Calculated properties

Within harmonic transition-state theory on RPBE//rev-vdW-DF2, the reaction CH3NCH2* → CH3N* + CH2* on Al/Cu-terminated θ-CuAl2(101) is found to have a base-10 logarithm of the forward reaction rate constant in s⁻¹ at 200 °C of -1.6, a base-10 logarithm of the forward reaction rate constant in s⁻¹ at 300 °C of 1.1, a base-10 logarithm of the forward reaction rate constant in s⁻¹ at 400 °C of 3.0, a log10 of the site-normalized backward rate constant in s⁻¹ at unit coverages, 300 °C of -2.7 and a reactive sticking coefficient at 300 °C (log10) of -11.4.

the reaction cyclo[C(CHCH)CHCHCHCH]* → CHCHCHCHCCHCH* on Ni/Si-terminated NiSi(010) (axes b < a < c) was studied in harmonic transition-state theory on RPBE//rev-vdW-DF2, where its base-10 logarithm of the forward reaction rate constant in s⁻¹ at 200 °C equals 2.2, its base-10 logarithm of the forward reaction rate constant in s⁻¹ at 300 °C equals 4.2, its base-10 logarithm of the forward reaction rate constant in s⁻¹ at 400 °C equals 5.6 and its log10(k_−1/s⁻¹), reverse step, T = 300 °C equals 2.4.

Within harmonic transition-state theory on r2SCAN+rVV10//rev-vdW-DF2, the loss of one H atom from adsorbed HCHO to the Ir(100) surface, leaving HCO* and H* (remark: the same calculation in rev-vdW-DF2 missed its lab check on barriers) is found to have a base-10 logarithm of the forward reaction rate constant in s⁻¹ at 200 °C of 13.0, a base-10 logarithm of the forward reaction rate constant in s⁻¹ at 300 °C of 13.1, a base-10 logarithm of the forward reaction rate constant in s⁻¹ at 400 °C of 13.1, a log10 of the site-normalized backward rate constant in s⁻¹ at unit coverages, 300 °C of 5.5 and a reactive sticking coefficient at 300 °C (log10) of 0.0.

Within harmonic transition-state theory on optB88-vdW//rev-vdW-DF2, the conversion of adsorbed Pt(C2H5)F5 and adsorbed hydrogen into adsorbed PtF5 and adsorbed C2H6 on Pt(111) (remark: the same calculation in rev-vdW-DF2 missed its lab check on barriers; only an estimate, as no saddle converged) is found to have a log10 of the site-normalized forward rate constant in s⁻¹ at unit coverages, 200 °C of -4.8, a log10 of the site-normalized forward rate constant in s⁻¹ at unit coverages, 300 °C of -1.5, a log10 of the site-normalized forward rate constant in s⁻¹ at unit coverages, 400 °C of 0.8 and a log10 of the site-normalized backward rate constant in s⁻¹ at unit coverages, 300 °C of 0.1.

Within harmonic transition-state theory on rev-vdW-DF2, SiH3N(CH3)2(ads) → SiH2N(CH3)2(ads) + H(ads) on CoSi2(110) with mixed Co/Si termination (remark: this method missed its lab check on barriers; an adsorbed state has a lower form, perhaps behind a barrier; it probably has a faster way to split; DFT didn't follow the whole path) is found to have a base-10 logarithm of the forward reaction rate constant in s⁻¹ at 200 °C of 11.1, a base-10 logarithm of the forward reaction rate constant in s⁻¹ at 300 °C of 11.3 and a base-10 logarithm of the forward reaction rate constant in s⁻¹ at 400 °C of 11.4.

the reaction Ru(cod)(CO)3* → Ru(cod)(CO)2* + CO* on Ru(0001) precovered with 7.5 CO per nm² (1.59 nm² cell, cod: 1,5-cyclooctadiene) was studied in harmonic transition-state theory on r2SCAN+rVV10//rev-vdW-DF2 (remark: the same calculation in rev-vdW-DF2 missed its lab check on clean surfaces' barriers; a ligand is bound by another atom than usual; may be too fast, as any rise to the separated fragments isn't counted), where its base-10 logarithm of the forward reaction rate constant in s⁻¹ at 200 °C equals 11.9, its base-10 logarithm of the forward reaction rate constant in s⁻¹ at 300 °C equals 12.1 and its base-10 logarithm of the forward reaction rate constant in s⁻¹ at 400 °C equals 12.2.

Within harmonic transition-state theory on RPBE//rev-vdW-DF2, the reaction Al(CH3)2Cl* → Al(CH3)Cl* + CH3* on Al-terminated Al3Ta(110) precovered with 17.9 Ta per nm² (1.4 nm² cell) (remark: a bond is so stretched that an adsorbate may be little more than its pieces; an adsorbed state may be short-lived; it may split as it lands; no saddle, as the path falls straight to the products; may be too fast, as any rise to the separated fragments isn't counted; further bonds break past the saddle) is found to have a base-10 logarithm of the forward reaction rate constant in s⁻¹ at 200 °C of 12.3, a base-10 logarithm of the forward reaction rate constant in s⁻¹ at 300 °C of 12.4 and a base-10 logarithm of the forward reaction rate constant in s⁻¹ at 400 °C of 12.4.

Within harmonic transition-state theory on r2SCAN+rVV10//rev-vdW-DF2, the reaction Al(N(CH3)2)3* → Al(N(CH3)2)2* + N(CH3)2* on Al-terminated RuAl(100) precovered with 1.9 tmm per nm² (1.61 nm² cell, tmm: trimethylenemethane) (remark: the same calculation in rev-vdW-DF2 missed its lab check on clean surfaces' barriers; may be too fast, as any rise to the separated fragments isn't counted) is found to have a base-10 logarithm of the forward reaction rate constant in s⁻¹ at 200 °C of 4.4, a base-10 logarithm of the forward reaction rate constant in s⁻¹ at 300 °C of 5.9, a base-10 logarithm of the forward reaction rate constant in s⁻¹ at 400 °C of 6.9 and a log10 of the reactive uptake coefficient at 300 °C, excluding site blocking by the layer of 0.0.

Within harmonic transition-state theory on r2SCAN+rVV10//rev-vdW-DF2, the reaction Ni(Cp)* + H* → Ni* + CpH* on Ni(111) (remark: the same calculation in rev-vdW-DF2 missed its lab check on barriers; the saddle is only one stage's, and another may be higher; DFT didn't follow the whole path) is found to have a log10 of the site-normalized forward rate constant in s⁻¹ at unit coverages, 200 °C of -0.9, a log10 of the site-normalized forward rate constant in s⁻¹ at unit coverages, 300 °C of 1.4, a log10 of the site-normalized forward rate constant in s⁻¹ at unit coverages, 400 °C of 3.0 and a log10 of the site-normalized backward rate constant in s⁻¹ at unit coverages, 300 °C of 10.4.

the reaction Al(N(CH3)2)(iPr-amd)* → Al(iPr-amd)* + N(CH3)2* on Al-terminated NiAl(100) (iPr-amd: N,N'-diisopropylacetamidinate) was studied in harmonic transition-state theory on r2SCAN+rVV10//rev-vdW-DF2 (remark: the same calculation in rev-vdW-DF2 missed its lab check on barriers), where its base-10 logarithm of the forward reaction rate constant in s⁻¹ at 200 °C equals 1.8, its base-10 logarithm of the forward reaction rate constant in s⁻¹ at 300 °C equals 3.6, its base-10 logarithm of the forward reaction rate constant in s⁻¹ at 400 °C equals 4.9 and its log10 of the site-normalized backward rate constant in s⁻¹ at unit coverages, 300 °C equals 0.9.

Within harmonic transition-state theory on RPBE//rev-vdW-DF2, RhCl(PF3)2(a) → RhCl(PF3)(a) + PF3(a) on Rh(111) precovered with 7.6 × 10¹⁴ CO/cm² (A = 1.57 nm²) (remark: the barrier may be too high, as the path starts above the reactants' lowest state; an earlier saddle may be higher; may be too fast, as any rise to the separated fragments isn't counted) is found to have a base-10 logarithm of the forward reaction rate constant in s⁻¹ at 200 °C of 4.6, a base-10 logarithm of the forward reaction rate constant in s⁻¹ at 300 °C of 6.0, a base-10 logarithm of the forward reaction rate constant in s⁻¹ at 400 °C of 6.9 and a log10 of the reactive uptake coefficient at 300 °C, excluding site blocking by the layer of -14.1.

Within harmonic transition-state theory on RPBE//rev-vdW-DF2, the elementary step SiBr2I2* + * → SiBr2I* + I* on Mo5Si3(110) with Si termination (remark: a much lower path may exist; DFT didn't follow the whole path) is found to have a base-10 logarithm of the forward reaction rate constant in s⁻¹ at 200 °C of 1.5, a base-10 logarithm of the forward reaction rate constant in s⁻¹ at 300 °C of 3.5, a base-10 logarithm of the forward reaction rate constant in s⁻¹ at 400 °C of 4.9, a log10 of the site-normalized backward rate constant in s⁻¹ at unit coverages, 300 °C of 0.9 and a reactive sticking coefficient at 300 °C (log10) of -9.4.

the reaction OH* → H* + O* on Al-terminated D023-ZrAl3(110) was studied in harmonic transition-state theory on r2SCAN+rVV10//rev-vdW-DF2 (remark: the same calculation in rev-vdW-DF2 missed its lab check on barriers), where its base-10 logarithm of the forward reaction rate constant in s⁻¹ at 200 °C equals 3.2, its base-10 logarithm of the forward reaction rate constant in s⁻¹ at 300 °C equals 4.9, its base-10 logarithm of the forward reaction rate constant in s⁻¹ at 400 °C equals 6.1 and its log10 of the site-normalized backward rate constant in s⁻¹ at unit coverages, 300 °C equals 0.2.

Within harmonic transition-state theory on RPBE//rev-vdW-DF2, the surface reaction Mo(C6H6)2(NH3)(ads) → Mo(C6H6)2(ads) + NH3(ads) on Mo/N-terminated β-Mo2N(001) (remark: an adsorbate's ring lies on the surface, and has nearly left its metal; no saddle, as the path falls straight to the products) is found to have a base-10 logarithm of the forward reaction rate constant in s⁻¹ at 200 °C of 4.1, a base-10 logarithm of the forward reaction rate constant in s⁻¹ at 300 °C of 6.1 and a base-10 logarithm of the forward reaction rate constant in s⁻¹ at 400 °C of 7.3.

Within harmonic transition-state theory on r2SCAN+rVV10//rev-vdW-DF2, the reaction Hf(NH3)Cp2Cl* → HfCp2Cl* + NH3* on Hf/N-terminated HfN(100) (remark: the same calculation in rev-vdW-DF2 missed its lab check on barriers) is found to have a base-10 logarithm of the forward reaction rate constant in s⁻¹ at 200 °C of 8.0, a base-10 logarithm of the forward reaction rate constant in s⁻¹ at 300 °C of 9.0, a base-10 logarithm of the forward reaction rate constant in s⁻¹ at 400 °C of 9.7 and a log10 of the site-normalized backward rate constant in s⁻¹ at unit coverages, 300 °C of -6.7.

the reaction SiH2I2* → SiHI2* + H* on Si-terminated tetragonal WSi2(112) precovered with 4.8 CH3 per nm² (1.24 nm² cell) was studied in harmonic transition-state theory on rev-vdW-DF2 (remark: this method missed its lab check on clean surfaces' barriers; the surface itself rearranges; the layer rearranges into a higher form than its reference, and a lower one may exist), where its base-10 logarithm of the forward reaction rate constant in s⁻¹ at 200 °C equals 1.9, its base-10 logarithm of the forward reaction rate constant in s⁻¹ at 300 °C equals 3.8, its base-10 logarithm of the forward reaction rate constant in s⁻¹ at 400 °C equals 5.1, its log10 of the site-normalized backward rate constant in s⁻¹ at unit coverages, 300 °C equals 2.1 and its log10 of the reactive uptake coefficient at 300 °C, excluding site blocking by the layer equals -10.6.

the surface reaction MoOF4_ads → MoOF3_ads + F_ads on Mo(110) with 10.7 × 10¹⁴ cm⁻² of preadsorbed O (A = 1.12 nm²) was studied in harmonic transition-state theory on RPBE//rev-vdW-DF2 (remark: the layer rearranges into a higher form than its reference, and a lower one may exist; an adsorbed state may be short-lived; the layer has a lower arrangement that the search missed; the reactant is unbound in this method, so this means little), where its base-10 logarithm of the forward reaction rate constant in s⁻¹ at 200 °C equals 13.0, its base-10 logarithm of the forward reaction rate constant in s⁻¹ at 300 °C equals 13.1 and its base-10 logarithm of the forward reaction rate constant in s⁻¹ at 400 °C equals 13.1.

MoOCl4(ads) → MoCl4(ads) + O(ads) on MoSi2(112) (tetragonal, Si termination, Cl precoverage 6.5 nm⁻²) (A = 1.24 nm²) was studied in harmonic transition-state theory on optB88-vdW//rev-vdW-DF2 (remark: the same calculation in rev-vdW-DF2 missed its lab check on clean surfaces' barriers; the surface itself rearranges; the layer rearranges into a higher form than its reference, and a lower one may exist; an adsorbed state may be short-lived; may include a further rebuilding of the surface; the barrier may be far too high, as the top wasn't joined to the reactant; no saddle, as the path falls straight to the products; may be too fast, as any rise to the separated fragments isn't counted), where its base-10 logarithm of the forward reaction rate constant in s⁻¹ at 200 °C equals 4.1, its base-10 logarithm of the forward reaction rate constant in s⁻¹ at 300 °C equals 5.2 and its base-10 logarithm of the forward reaction rate constant in s⁻¹ at 400 °C equals 6.0.

Within harmonic transition-state theory on rev-vdW-DF2, SiCl2* dissociation to SiCl* + Cl* over Si-terminated HfSi(210) (lattice constants b < c < a) (remark: this method missed its lab check on barriers) is found to have a base-10 logarithm of the forward reaction rate constant in s⁻¹ at 200 °C of 11.8, a base-10 logarithm of the forward reaction rate constant in s⁻¹ at 300 °C of 12.0, a base-10 logarithm of the forward reaction rate constant in s⁻¹ at 400 °C of 12.1, a log10 of the site-normalized backward rate constant in s⁻¹ at unit coverages, 300 °C of 9.3 and a reactive sticking coefficient at 300 °C (log10) of 0.0.

Within harmonic transition-state theory on rev-vdW-DF2, the TiSi2(111) surface reaction SiH2I2* → SiHI2* + H* (C54 structure, Si-terminated slab, 15.4 at./nm² of preadsorbed F) (A = 1.36 nm²) (remark: this method missed its lab check on clean surfaces' barriers; the surface itself rearranges; the layer rearranges into a lower form than its reference; the layer has a lower arrangement that the search missed; counts from the reactant's rearranged layer; the top may be too high, as its layer is in a higher form than the reactant's; may include a further rebuilding of the surface) is found to have a base-10 logarithm of the forward reaction rate constant in s⁻¹ at 200 °C of 0.7, a base-10 logarithm of the forward reaction rate constant in s⁻¹ at 300 °C of 2.8 and a base-10 logarithm of the forward reaction rate constant in s⁻¹ at 400 °C of 4.4.

Within harmonic transition-state theory on RPBE//rev-vdW-DF2, the SiH3SiHSiH3–H bond-breaking step Si3H8* → SiH3SiHSiH3* + H* on Ni-terminated δ-Ni2Si(100) (b < a < c) with 13.4 Si nm⁻² preadsorbed (A = 1.05 nm²) (remark: the reactant is unbound in this method, so this means little) is found to have a base-10 logarithm of the forward reaction rate constant in s⁻¹ at 200 °C of 7.8, a base-10 logarithm of the forward reaction rate constant in s⁻¹ at 300 °C of 8.6 and a base-10 logarithm of the forward reaction rate constant in s⁻¹ at 400 °C of 9.2.

Within harmonic transition-state theory on rev-vdW-DF2, AlH2(C5H5)* → AlH2* + C5H5* over Al/Ir-terminated IrAl(110) (remark: this method missed its lab check on barriers; a bond is so stretched that an adsorbate may be little more than its pieces; an adsorbate's ring lies on the surface, and has nearly left its metal; the barrier may be far too high, as the path may not begin at the reactant's lowest pose) is found to have a base-10 logarithm of the forward reaction rate constant in s⁻¹ at 200 °C of -4.5, a base-10 logarithm of the forward reaction rate constant in s⁻¹ at 300 °C of -1.5 and a base-10 logarithm of the forward reaction rate constant in s⁻¹ at 400 °C of 0.6.

the reaction Al(CH2CHCH2)(CH3)2* → Al(CH2CHCH2)(CH3)* + CH3* on Al-terminated Ni2Al3(10-11) was studied in harmonic transition-state theory on RPBE//rev-vdW-DF2, where its base-10 logarithm of the forward reaction rate constant in s⁻¹ at 200 °C equals 7.9, its base-10 logarithm of the forward reaction rate constant in s⁻¹ at 300 °C equals 8.7, its base-10 logarithm of the forward reaction rate constant in s⁻¹ at 400 °C equals 9.2, its log10 of the site-normalized backward rate constant in s⁻¹ at unit coverages, 300 °C equals 4.4 and its reactive sticking coefficient at 300 °C (log10) equals -0.8.

Within harmonic transition-state theory on r2SCAN+rVV10//rev-vdW-DF2, the elementary step SiH4(ads) + Cl(ads) → SiH3(ads) + HCl(ads) on Si-terminated TaSi2(10-12) at a precoverage of 9.2 Cl nm⁻² (A = 1.53 nm²) (remark: the same calculation in rev-vdW-DF2 missed its lab check on clean surfaces' barriers; the surface itself rearranges; an adsorbed state may be short-lived; the layer rearranges into a higher form than its reference, and a lower one may exist; the layer has a lower arrangement that the search missed; the barrier may be too high, as the path starts above the reactants' lowest state; may include a further rebuilding of the surface; the layer is metastable; only an estimate, as no saddle converged) is found to have a log10 of the site-normalized forward rate constant in s⁻¹ at unit coverages, 200 °C of -27.0, a log10 of the site-normalized forward rate constant in s⁻¹ at unit coverages, 300 °C of -20.6 and a log10 of the site-normalized forward rate constant in s⁻¹ at unit coverages, 400 °C of -16.0.

MoOBr(ads) → MoBr(ads) + O(ads) on Mo3Si(110) (Si termination, Si precoverage 17.7 nm⁻²) (A = 1.35 nm²) was studied in harmonic transition-state theory on rev-vdW-DF2 (remark: this method missed its lab check on clean surfaces' barriers; the surface itself rearranges; the saddle has no imaginary mode on a rigid slab; the search may have missed a lower arrangement of the layer), where its base-10 logarithm of the forward reaction rate constant in s⁻¹ at 200 °C equals 7.0, its base-10 logarithm of the forward reaction rate constant in s⁻¹ at 300 °C equals 7.9 and its base-10 logarithm of the forward reaction rate constant in s⁻¹ at 400 °C equals 8.6.

the SiHCl3* → SiHCl2* + Cl* step on a CoSi(100) slab with Co/Si termination and 2.6 acac per nm² already adsorbed (1.56 nm² cell, acac: acetylacetonate) was studied in harmonic transition-state theory on RPBE//rev-vdW-DF2 (remark: a lower path may have been missed; DFT didn't follow the whole path; the reactant is unbound in this method, so this means little), where its base-10 logarithm of the forward reaction rate constant in s⁻¹ at 200 °C equals -9.1, its base-10 logarithm of the forward reaction rate constant in s⁻¹ at 300 °C equals -5.5 and its base-10 logarithm of the forward reaction rate constant in s⁻¹ at 400 °C equals -3.0.

Within harmonic transition-state theory on rev-vdW-DF2, the reaction TiO(CH3CH(CH3)O)2* → Ti(CH3CH(CH3)O)2* + O* on N/Ti-terminated TiN(100) (remark: this method missed its lab check on barriers) is found to have a base-10 logarithm of the forward reaction rate constant in s⁻¹ at 200 °C of -14.5, a base-10 logarithm of the forward reaction rate constant in s⁻¹ at 300 °C of -9.6, a base-10 logarithm of the forward reaction rate constant in s⁻¹ at 400 °C of -6.1 and a log10 of the site-normalized backward rate constant in s⁻¹ at unit coverages, 300 °C of 6.0.

Within harmonic transition-state theory on rev-vdW-DF2, *Al(CH3)2Cl + *Ti(CH3)Cl3 → *Al(CH3)2Cl2 + *Ti(CH3)Cl2 on Al-terminated Al3Ti(110) (remark: this method missed its lab check on barriers; an adsorbate has partly split; further bonds break past the saddle) is found to have a log10 of the site-normalized forward rate constant in s⁻¹ at unit coverages, 200 °C of 4.7, a log10 of the site-normalized forward rate constant in s⁻¹ at unit coverages, 300 °C of 6.1 and a log10 of the site-normalized forward rate constant in s⁻¹ at unit coverages, 400 °C of 7.0.